Zn2AuAlTe4 [I-42m], (001) surface
functional: r²SCAN+rVV10
surface energy: 0.49 J/m2